First-principles data

Within PBEsol, SrPt₂Cd₃ [P6/mmm] (remark: without LO-TO splitting) is found to have an ω_max(Γ) of 207 cm⁻¹.

Within SevenNet-0 (machine-learned potential), AlNiP [P6̄m2] is found to have a cell volume per atom of 13.7 Å³ per atom.